Relaxed structures from a DFT study of the reaction GaMe3 → GaMe2* + Me* (dissociative adsorption) on bare Al(111)

They can include metastable forms and reference structures, such as a clean host or a free molecule. Learned potentials proposed many of the starting structures, and made any amorphous part.

A slab (Al64C3GaH9), relaxed in r2SCAN+rVV10 with the first 32 atoms held:
77
Lattice="11.281 0 0 -5.6405 9.7696 0 0 0 25" pbc="T T F"
Al 0 1.628 6
Al 2.82 1.628 6
Al 5.641 1.628 6
Al 8.461 1.628 6
Al -1.41 4.071 6
Al 1.41 4.071 6
Al 4.23 4.071 6
Al 7.051 4.071 6
Al -2.82 6.513 6
Al 0 6.513 6
Al 2.82 6.513 6
Al 5.641 6.513 6
Al -4.23 8.956 6
Al -1.41 8.956 6
Al 1.41 8.956 6
Al 4.23 8.956 6
Al 1.41 0.814 8.303
Al 4.23 0.814 8.303
Al 7.051 0.814 8.303
Al 9.871 0.814 8.303
Al 0 3.257 8.303
Al 2.82 3.257 8.303
Al 5.64 3.257 8.303
Al 8.461 3.257 8.303
Al -1.41 5.699 8.303
Al 1.41 5.699 8.303
Al 4.23 5.699 8.303
Al 7.051 5.699 8.303
Al -2.82 8.141 8.303
Al 0 8.141 8.303
Al 2.82 8.141 8.303
Al 5.641 8.141 8.303
Al -0.001 0 10.581
Al 2.828 0.004 10.6
Al 5.635 0.003 10.6
Al 8.463 0 10.58
Al -1.41 2.443 10.581
Al 1.414 2.439 10.573
Al 4.232 2.434 10.599
Al 7.047 2.441 10.572
Al -2.82 4.886 10.581
Al -0.001 4.883 10.582
Al 2.819 4.885 10.58
Al 5.641 4.886 10.58
Al -1.409 7.332 10.572
Al 1.411 7.325 10.581
Al 4.23 7.327 10.584
Al 7.05 7.327 10.58
Al -0.004 1.628 12.883
Al 2.822 1.623 12.933
Al 5.648 1.63 12.933
Al 8.468 1.636 12.881
Al -1.414 4.074 12.899
Al 1.406 4.067 12.883
Al 4.227 4.076 12.876
Al 7.05 4.08 12.883
Al -2.825 6.514 12.882
Al 0.001 6.507 12.882
Al 2.814 6.51 12.903
Al 5.632 6.512 12.904
Al -4.24 8.95 12.879
Al -1.404 8.952 12.934
Al 1.422 8.952 12.879
Al 4.229 8.958 12.903
Ga 4.234 0.803 15.504
H 6.84 1.122 15.786
H 1.669 1.408 15.763
H 6.051 2.717 15.766
H 2.643 2.896 15.786
H -0.652 8.046 15.761
H -2.427 8.151 15.786
C 5.942 1.674 16.068
C 2.623 1.842 16.067
C -1.503 8.658 16.066
H 5.869 1.653 17.163
H 2.676 1.789 17.162
H -1.481 8.73 17.161

A slab (Al64C3GaH9), relaxed in r2SCAN+rVV10 with the first 32 atoms held:
77
Lattice="11.281 0 0 -5.6405 9.7696 0 0 0 25" pbc="T T F"
Al 0 1.628 6
Al 2.82 1.628 6
Al 5.641 1.628 6
Al 8.461 1.628 6
Al -1.41 4.071 6
Al 1.41 4.071 6
Al 4.23 4.071 6
Al 7.051 4.071 6
Al -2.82 6.513 6
Al 0 6.513 6
Al 2.82 6.513 6
Al 5.641 6.513 6
Al -4.23 8.956 6
Al -1.41 8.956 6
Al 1.41 8.956 6
Al 4.23 8.956 6
Al 1.41 0.814 8.303
Al 4.23 0.814 8.303
Al 7.051 0.814 8.303
Al 9.871 0.814 8.303
Al 0 3.257 8.303
Al 2.82 3.257 8.303
Al 5.64 3.257 8.303
Al 8.461 3.257 8.303
Al -1.41 5.699 8.303
Al 1.41 5.699 8.303
Al 4.23 5.699 8.303
Al 7.051 5.699 8.303
Al -2.82 8.141 8.303
Al 0 8.141 8.303
Al 2.82 8.141 8.303
Al 5.641 8.141 8.303
Al 2.82 0 10.604
Al 8.461 0.004 10.583
Al 1.413 2.44 10.578
Al 4.228 2.441 10.578
Al 7.054 2.444 10.584
Al 9.869 2.444 10.585
Al -0.003 4.882 10.584
Al 2.82 4.885 10.58
Al 5.644 4.883 10.583
Al 8.461 4.882 10.584
Al -4.23 7.33 10.578
Al -1.41 7.33 10.578
Al 1.41 7.327 10.58
Al 4.23 7.327 10.58
Al -5.638 9.768 10.578
Al -0.003 9.768 10.578
Al -0.006 1.632 12.877
Al 2.822 1.615 12.931
Al 5.647 1.633 12.876
Al 8.461 1.629 12.903
Al -1.41 4.072 12.903
Al 1.409 4.07 12.887
Al 4.23 4.072 12.887
Al 7.048 4.073 12.903
Al -2.821 6.507 12.877
Al 0.001 6.511 12.887
Al 2.819 6.513 12.897
Al 5.638 6.513 12.887
Al -4.219 8.962 12.932
Al -1.416 8.961 12.931
Al 1.414 8.956 12.887
Al 4.23 8.957 12.887
Ga -2.819 9.767 15.637
H 1.931 2.474 15.812
H 3.709 2.476 15.81
H -1.115 7.762 15.811
H 6.764 7.756 15.809
H -0.228 9.302 15.812
H 5.872 9.293 15.81
C 2.821 1.927 16.127
C -4.489 8.8 16.126
C -1.147 8.806 16.127
H 2.822 1.905 17.225
H -4.47 8.81 17.223
H -1.166 8.817 17.225

A slab (Al64C3GaH9), relaxed in r2SCAN+rVV10 with the first 32 atoms held:
77
Lattice="11.281 0 0 -5.6405 9.7696 0 0 0 25" pbc="T T F"
Al 0 1.628 6
Al 2.82 1.628 6
Al 5.64 1.628 6
Al 8.461 1.628 6
Al -1.41 4.071 6
Al 1.41 4.071 6
Al 4.23 4.071 6
Al 7.051 4.071 6
Al -2.82 6.513 6
Al 0 6.513 6
Al 2.82 6.513 6
Al 5.64 6.513 6
Al -4.23 8.956 6
Al -1.41 8.956 6
Al 1.41 8.956 6
Al 4.23 8.956 6
Al 1.41 0.814 8.303
Al 4.23 0.814 8.303
Al 7.051 0.814 8.303
Al 9.871 0.814 8.303
Al 0 3.257 8.303
Al 2.82 3.257 8.303
Al 5.64 3.257 8.303
Al 8.461 3.257 8.303
Al -1.41 5.699 8.303
Al 1.41 5.699 8.303
Al 4.23 5.699 8.303
Al 7.051 5.699 8.303
Al -2.82 8.141 8.303
Al 0 8.141 8.303
Al 2.82 8.141 8.303
Al 5.64 8.141 8.303
Al 2.821 0.005 10.572
Al 8.461 0 10.585
Al 1.417 2.447 10.6
Al 4.223 2.447 10.601
Al 7.053 2.443 10.58
Al 9.869 2.442 10.579
Al -2.82 4.886 10.582
Al 0.004 4.883 10.572
Al 2.82 4.876 10.6
Al 5.637 4.883 10.572
Al -4.229 7.327 10.582
Al -1.411 7.327 10.582
Al 1.409 7.328 10.579
Al 4.232 7.328 10.579
Al 0.001 9.768 10.579
Al 5.64 9.767 10.579
Al -0.008 1.623 12.876
Al 2.821 1.624 12.937
Al 5.651 1.624 12.877
Al 8.462 1.63 12.904
Al -1.415 4.072 12.882
Al 1.405 4.072 12.938
Al 4.232 4.071 12.939
Al 7.055 4.072 12.882
Al -2.821 6.514 12.899
Al -0.003 6.519 12.882
Al 2.819 6.521 12.875
Al 5.641 6.516 12.882
Al -4.233 8.952 12.882
Al -1.407 8.953 12.882
Al 1.412 8.955 12.904
Al 4.231 8.955 12.904
Ga 2.824 3.256 15.463
H 1.972 0.763 15.759
H 3.75 0.794 15.771
H 0.23 3.681 15.771
H 5.409 3.763 15.763
H 1.089 5.239 15.759
H 4.494 5.288 15.771
C 2.849 1.343 16.049
C 1.155 4.189 16.048
C 4.467 4.234 16.05
H 2.84 1.434 17.143
H 1.239 4.151 17.142
H 4.392 4.182 17.144

A slab (Al64C3GaH9), relaxed in r2SCAN+rVV10 with the first 32 atoms held:
77
Lattice="11.281 0 0 -5.6405 9.7696 0 0 0 25" pbc="T T F"
Al 0 1.628 6
Al 2.82 1.628 6
Al 5.641 1.628 6
Al 8.461 1.628 6
Al -1.41 4.071 6
Al 1.41 4.071 6
Al 4.23 4.071 6
Al 7.051 4.071 6
Al -2.82 6.513 6
Al 0 6.513 6
Al 2.82 6.513 6
Al 5.641 6.513 6
Al -4.23 8.956 6
Al -1.41 8.956 6
Al 1.41 8.956 6
Al 4.23 8.956 6
Al 1.41 0.814 8.303
Al 4.23 0.814 8.303
Al 7.051 0.814 8.303
Al 9.871 0.814 8.303
Al 0 3.257 8.303
Al 2.82 3.257 8.303
Al 5.64 3.257 8.303
Al 8.461 3.257 8.303
Al -1.41 5.699 8.303
Al 1.41 5.699 8.303
Al 4.23 5.699 8.303
Al 7.051 5.699 8.303
Al -2.82 8.141 8.303
Al 0 8.141 8.303
Al 2.82 8.141 8.303
Al 5.641 8.141 8.303
Al 2.818 0.033 10.6
Al 5.636 -0.001 10.569
Al 1.437 2.423 10.601
Al 4.204 2.426 10.621
Al -1.411 2.453 10.569
Al 7.043 2.46 10.612
Al -2.817 4.887 10.597
Al -0.002 4.883 10.582
Al 2.819 4.881 10.567
Al 5.651 4.868 10.613
Al -4.222 7.319 10.568
Al -1.413 7.328 10.584
Al 1.407 7.325 10.576
Al 4.226 7.321 10.57
Al 2.813 9.768 10.568
Al 5.632 9.765 10.56
Al -0.008 1.619 12.848
Al -4.245 8.948 12.84
Al 5.622 1.603 12.883
Al 8.476 1.625 12.851
Al -1.384 4.078 12.899
Al 1.415 4.071 12.863
Al 4.199 4.061 12.88
Al -2.801 6.532 12.899
Al 0.014 6.521 12.892
Al 2.82 6.52 12.877
Al 5.644 6.523 12.857
Al 4.22 8.949 12.877
Al -1.41 8.961 12.871
Al 1.417 8.95 12.879
Al 7.115 4.11 12.968
Al 2.817 1.623 13.452
Ga 5.831 3.342 15.126
C 2.622 1.514 15.449
H 2.274 0.519 15.742
H 7.417 1.346 15.743
H 4.583 5.584 15.713
H 1.889 2.242 15.806
H 3.563 1.7 15.972
C 6.589 1.867 16.223
C 4.767 4.629 16.204
H 5.812 1.136 16.459
H 3.806 4.177 16.463
H 5.325 4.803 17.128
H 6.938 2.311 17.159

A slab (Al64C3GaH9), relaxed in r2SCAN+rVV10 with the first 32 atoms held:
77
Lattice="11.281 0 0 -5.6405 9.7696 0 0 0 25" pbc="T T F"
Al 0 1.628 6
Al 2.82 1.628 6
Al 5.641 1.628 6
Al 8.461 1.628 6
Al -1.41 4.071 6
Al 1.41 4.071 6
Al 4.23 4.071 6
Al 7.051 4.071 6
Al -2.82 6.513 6
Al 0 6.513 6
Al 2.82 6.513 6
Al 5.641 6.513 6
Al -4.23 8.956 6
Al -1.41 8.956 6
Al 1.41 8.956 6
Al 4.23 8.956 6
Al 1.41 0.814 8.303
Al 4.23 0.814 8.303
Al 7.051 0.814 8.303
Al 9.871 0.814 8.303
Al 0 3.257 8.303
Al 2.82 3.257 8.303
Al 5.64 3.257 8.303
Al 8.461 3.257 8.303
Al -1.41 5.699 8.303
Al 1.41 5.699 8.303
Al 4.23 5.699 8.303
Al 7.051 5.699 8.303
Al -2.82 8.141 8.303
Al 0 8.141 8.303
Al 2.82 8.141 8.303
Al 5.641 8.141 8.303
Al 2.817 0.033 10.601
Al 8.454 -0.001 10.571
Al 1.436 2.423 10.602
Al 4.204 2.427 10.618
Al -1.411 2.453 10.572
Al 7.044 2.462 10.612
Al -2.819 4.886 10.597
Al -0.003 4.883 10.583
Al 2.818 4.881 10.565
Al 5.652 4.868 10.614
Al -4.222 7.32 10.57
Al -1.414 7.327 10.584
Al 1.407 7.325 10.576
Al 4.227 7.322 10.57
Al -0.004 9.768 10.566
Al 5.633 9.767 10.562
Al -4.243 8.949 12.844
Al -0.006 1.619 12.854
Al 5.627 1.604 12.868
Al 8.475 1.625 12.859
Al -1.387 4.077 12.9
Al 1.413 4.07 12.862
Al 4.198 4.061 12.879
Al -2.802 6.533 12.898
Al 0.011 6.522 12.893
Al 2.818 6.519 12.875
Al 5.642 6.523 12.862
Al 4.222 8.949 12.877
Al -1.408 8.963 12.869
Al 1.42 8.95 12.881
Al 7.112 4.111 12.97
Al 2.823 1.623 13.459
Ga 5.805 3.33 15.121
C 2.668 1.544 15.46
H 4.472 5.532 15.707
H 2.067 0.681 15.762
H 2.18 2.443 15.846
H 3.642 1.451 15.948
H 6.059 0.867 15.954
H 7.613 1.705 16.004
C 6.543 1.817 16.187
C 4.81 4.64 16.233
H 3.947 4.133 16.669
H 5.48 4.938 17.044
H 6.382 2.043 17.244

A slab (Al64C3GaH9), relaxed in r2SCAN+rVV10 with the first 32 atoms held:
77
Lattice="11.281 0 0 -5.6405 9.7696 0 0 0 25" pbc="T T F"
Al 0 1.628 6
Al 2.82 1.628 6
Al 5.641 1.628 6
Al 8.461 1.628 6
Al -1.41 4.071 6
Al 1.41 4.071 6
Al 4.23 4.071 6
Al 7.051 4.071 6
Al -2.82 6.513 6
Al 0 6.513 6
Al 2.82 6.513 6
Al 5.641 6.513 6
Al -4.23 8.956 6
Al -1.41 8.956 6
Al 1.41 8.956 6
Al 4.23 8.956 6
Al 1.41 0.814 8.303
Al 4.23 0.814 8.303
Al 7.051 0.814 8.303
Al 9.871 0.814 8.303
Al 0 3.257 8.303
Al 2.82 3.257 8.303
Al 5.64 3.257 8.303
Al 8.461 3.257 8.303
Al -1.41 5.699 8.303
Al 1.41 5.699 8.303
Al 4.23 5.699 8.303
Al 7.051 5.699 8.303
Al -2.82 8.141 8.303
Al 0 8.141 8.303
Al 2.82 8.141 8.303
Al 5.641 8.141 8.303
Al 0.003 0 10.563
Al 2.824 0.034 10.603
Al 8.467 0 10.571
Al 1.438 2.429 10.619
Al 4.204 2.424 10.603
Al -1.403 2.461 10.611
Al 7.053 2.452 10.572
Al -0.011 4.869 10.614
Al 2.824 4.881 10.569
Al 5.643 4.882 10.584
Al 8.458 4.885 10.597
Al -4.228 7.327 10.583
Al -1.42 7.32 10.568
Al 1.415 7.322 10.568
Al 4.233 7.326 10.576
Al 0.008 9.765 10.56
Al 5.651 1.619 12.848
Al -1.398 8.949 12.843
Al 0.016 1.608 12.867
Al 8.453 1.624 12.864
Al 1.446 4.067 12.883
Al 4.228 4.072 12.866
Al 7.026 4.075 12.901
Al -2.839 6.53 12.899
Al -0.003 6.525 12.853
Al 2.821 6.523 12.879
Al 5.628 6.523 12.893
Al 1.418 8.95 12.876
Al -4.234 8.963 12.864
Al 4.221 8.952 12.878
Al -1.474 4.105 12.968
Al 2.821 1.628 13.451
Ga -0.145 3.367 15.12
C 3.006 1.517 15.448
H 3.15 0.479 15.762
H -0.242 0.835 15.815
H 3.876 2.09 15.783
H 0.85 5.718 15.754
H 2.131 1.901 15.978
H 9.494 1.64 16.113
C -0.702 1.761 16.163
C 0.69 4.764 16.255
H 1.649 4.393 16.624
H 0.028 4.916 17.113
H -0.409 1.928 17.203

A slab (Al64C3GaH9), relaxed in r2SCAN+rVV10 with the first 32 atoms held:
77
Lattice="11.281 0 0 -5.6405 9.7696 0 0 0 25" pbc="T T F"
Al 0 1.628 6
Al 2.82 1.628 6
Al 5.64 1.628 6
Al 8.461 1.628 6
Al -1.41 4.071 6
Al 1.41 4.071 6
Al 4.23 4.071 6
Al 7.051 4.071 6
Al -2.82 6.513 6
Al 0 6.513 6
Al 2.82 6.513 6
Al 5.64 6.513 6
Al -4.23 8.956 6
Al -1.41 8.956 6
Al 1.41 8.956 6
Al 4.23 8.956 6
Al 1.41 0.814 8.303
Al 4.23 0.814 8.303
Al 7.051 0.814 8.303
Al 9.871 0.814 8.303
Al 0 3.257 8.303
Al 2.82 3.257 8.303
Al 5.64 3.257 8.303
Al 8.461 3.257 8.303
Al -1.41 5.699 8.303
Al 1.41 5.699 8.303
Al 4.23 5.699 8.303
Al 7.051 5.699 8.303
Al -2.82 8.141 8.303
Al 0 8.141 8.303
Al 2.82 8.141 8.303
Al 5.64 8.141 8.303
Al 0.005 0.002 10.578
Al 2.821 0.008 10.607
Al 5.64 0.006 10.599
Al 8.463 0 10.58
Al 4.231 2.426 10.609
Al 7.055 2.44 10.579
Al 9.865 2.44 10.576
Al 1.405 2.476 10.619
Al -2.819 4.888 10.577
Al 0.028 4.868 10.61
Al 2.788 4.867 10.59
Al 5.644 4.886 10.572
Al -4.231 7.328 10.576
Al -1.412 7.327 10.563
Al 1.412 7.333 10.57
Al 4.237 7.325 10.577
Al 4.22 4.079 12.834
Al -0.027 1.631 12.869
Al 2.774 1.642 12.93
Al 5.693 1.632 12.919
Al 8.469 1.625 12.898
Al -1.424 4.078 12.864
Al 7.053 4.08 12.888
Al -2.832 6.517 12.874
Al 0.004 6.526 12.854
Al 2.812 6.52 12.856
Al 5.641 6.514 12.886
Al -4.238 8.949 12.882
Al -1.4 8.939 12.877
Al 1.416 8.963 12.901
Al 4.231 8.955 12.888
Al 1.392 4.096 13.428
Ga 4.203 0.928 15.098
C 1.362 4.117 15.433
H -2.09 8.169 15.626
H 1.298 3.1 15.833
H 4.683 3.415 15.771
H 2.268 4.58 15.833
H 0.501 4.681 15.802
C -1.634 9.011 16.143
C 4.609 2.461 16.29
H -0.64 8.713 16.487
H 5.558 2.256 16.792
H 3.823 2.524 17.047
H -2.243 9.258 17.018
